Simulation summary

Within r²SCAN+U, orthorhombic Co2O3F (space group No. 64) is found to have an average QTAIM charge of Co of 1.80 e, an average QTAIM charge of O of -0.96 e and an average QTAIM charge of F of -0.74 e.
monoclinic K3Y2NpTe6 (space group No. 12) was studied in r²SCAN+rVV10, where its absolute local spin moment on Np including SOC equals 3.70 Bohr magnetons and its net μ_spin (SOC) equals 3.88 μB per formula unit.
hexagonal PdCu6Sn (space group No. 187) was studied in r2SCAN, where its ε″ (interband, 0.5 eV) equals 96, its ε″ (interband, 0.75 eV) equals 45, its ε″ (interband, 1 eV) equals 47, its ε″ (interband, 1.25 eV) equals 43, its ε″ (interband, 1.5 eV) equals 32 and its ε″ (interband, 2 eV) equals 16.
rhombohedral Rb3Sm3US8 (space group No. 166) was studied in r²SCAN+rVV10 (remark: 4f levels left out), where its formation energy relative to the convex hull equals 9 meV atom⁻¹, its D_calc equals 4.45 g/cm³ and its total moment (4f moments not included) equals 0.00 μB per formula unit.
Within r2SCAN, K2NaSnF8 (space group P2/m) is found to have an electron density-of-states effective mass of 21 mₑ, an effective DOS Nc (T = 300 K) of 2.4e+21 cm^-3, an energy separation to the next conduction band of the same spin of 3.77 eV, an energy separation to the opposite-spin conduction band minimum of 3.81 eV, a density of states effective mass of holes of 18 mₑ and a 300 K effective density of valence-band states NV of 1.9e+21 cm^-3.
Ba3Zn4Si2 (space group C2/m) was studied in r2SCAN, where its mean atomic volume equals 27.4 Å^3/atom.
monoclinic C17H11NO (space group No. 7) was studied in r²SCAN+rVV10, where its Vzz(O) equals 14.6 ×10²¹ V/m², its ηQ(O) equals 0.35, its magnitude of e²qQ/h at the O site equals 9.03 MHz, its highest-frequency O NQR line equals 2.65 MHz, its Vzz(N) equals -7.74 ×10²¹ V/m² and its ηQ(N) equals 0.09.
monoclinic C4H8ErNO8 (space group No. 4) was studied in r²SCAN+rVV10, where its per-atom electron population of the occupied C(2p) states equals 2.0, its centre of gravity of the occupied C 2p states with respect to the top of the valence band equals -5.69 eV, its per-atom electron population of the occupied O(2p) states equals 4.7 and its centre of gravity of the occupied O 2p states with respect to the top of the valence band equals -2.86 eV.